Computed values

Calculations on CaNi3AgB (P6/mmm) with r2SCAN yield a plasma energy of 3.8 eV, a root mean square Fermi speed of 0.51 ×10⁶ m/s, a coupling weighted logarithmic mean phonon energy of 23 meV, a coupling weighted root mean square phonon energy of 34 meV, a lambda times mean square phonon energy of 200 meV² and a phonon energy below which half of lambda lies of 21 meV.
Calculations on Pd3B (Pnma) with r2SCAN yield a plasma energy of 4.5 eV, a root mean square Fermi speed of 0.53 ×10⁶ m/s, a coupling weighted logarithmic mean phonon energy of 17 meV, a coupling weighted root mean square phonon energy of 27 meV, a lambda times mean square phonon energy of 200 meV² and a phonon energy below which half of lambda lies of 15 meV.
With r2SCAN, we obtain for Tm2Pd2Pb (P4/mbm) a plasma energy (a) of 3.9 eV and a plasma energy (c) of 5.8 eV.
With PBEsol + spin-orbit coupling, we obtain for LaPt5 (P6/mmm) a plasma energy of 4.1 eV, a root mean square Fermi speed of 0.41 ×10⁶ m/s, a states of both spins at Fermi level of 0.70 per eV per atom, an electron phonon coupling lambda of 0.43, a transport electron phonon coupling of 0.44 and a phonon energy below which half of the transport coupling lies of 9.7 meV.
Calculations on Zr3AlC (Cmcm) with r2SCAN yield a plasma energy (a) of 5.3 eV, a plasma energy (b) of 2.3 eV and a plasma energy (c) of 3.0 eV.
Calculations on AuCu3-type YPd3 with r2SCAN yield a plasma energy of 4.7 eV, a root mean square Fermi speed of 0.74 ×10⁶ m/s, a states of both spins at Fermi level of 0.27 per eV per atom, an electron phonon coupling lambda of 0.11, a transport electron phonon coupling of 0.13 and a phonon energy below which half of the transport coupling lies of 14 meV.
Calculations on YTe3 (yttrium tritelluride) (Cmcm) with PBEsol + spin-orbit coupling yield a plasma energy (a) of 7.0 eV, a plasma energy (b) of 0.46 eV and a plasma energy (c) of 7.0 eV.
With r2SCAN, we obtain for Y2AsS (R-3m) a plasma energy (a) of 4.9 eV and a plasma energy (c) of 5.2 eV.
With PBEsol + spin-orbit coupling, we obtain for Hf2PdSb3 (P-4m2) a plasma energy of 3.7 eV, a root mean square Fermi speed of 0.49 ×10⁶ m/s, a coupling weighted logarithmic mean phonon energy of 11 meV, a coupling weighted root mean square phonon energy of 13 meV, a lambda times mean square phonon energy of 88 meV² and a phonon energy below which half of lambda lies of 11 meV.
With r2SCAN, we obtain for YAuSn (P63mc) a plasma energy (a) of 1.8 eV and a plasma energy (c) of 1.0 eV.
Calculations on Ti7TaC8 (Fm-3m) with r2SCAN yield a plasma energy of 4.5 eV, a root mean square Fermi speed of 0.70 ×10⁶ m/s, a coupling weighted logarithmic mean phonon energy of 46 meV, a coupling weighted root mean square phonon energy of 57 meV, a lambda times mean square phonon energy of 960 meV² and a phonon energy below which half of lambda lies of 64 meV.
Calculations on Fe2VSe4 (C2/m) with PBEsol yield a plasma energy (carriers by spin, each) of 1.2 eV, a states at Fermi level (carriers by spin, each) of 0.42 per eV per atom, an electron phonon coupling lambda (carriers by spin, each) of 0.78 and a transport electron phonon coupling (carriers by spin, each) of 0.78.
With r2SCAN, we obtain for Ta2N (P-31m) a plasma energy of 4.0 eV, a root mean square Fermi speed of 0.53 ×10⁶ m/s, a states of both spins at Fermi level of 0.29 per eV per atom, an electron phonon coupling lambda of 0.40, a transport electron phonon coupling of 0.42 and a phonon energy below which half of the transport coupling lies of 15 meV.
Calculations on SrMgIr2Si (P4/nmm) with PBEsol + spin-orbit coupling yield a plasma energy of 3.1 eV, a root mean square Fermi speed of 0.50 ×10⁶ m/s, a coupling weighted logarithmic mean phonon energy of 16 meV, a coupling weighted root mean square phonon energy of 24 meV, a lambda times mean square phonon energy of 96 meV² and a phonon energy below which half of lambda lies of 14 meV.
With PBEsol, we obtain for cubic Laves phase YCo2 (Fd-3m) a plasma energy (carriers by spin, majority) of 2.5 eV, a states at Fermi level (carriers by spin, majority) of 0.34 per eV per atom, an electron phonon coupling lambda (carriers by spin, majority) of 0.24, a transport electron phonon coupling (carriers by spin, majority) of 0.28, a plasma energy (carriers by spin, minority) of 1.9 eV and a states at Fermi level (carriers by spin, minority) of 0.76 per eV per atom.
With r2SCAN, we obtain for PrAuIn (P-62m) a plasma energy of 3.1 eV, a root mean square Fermi speed of 0.43 ×10⁶ m/s, a coupling weighted logarithmic mean phonon energy of 8.3 meV, a coupling weighted root mean square phonon energy of 10 meV, a lambda times mean square phonon energy of 37 meV² and a phonon energy below which half of lambda lies of 8.9 meV.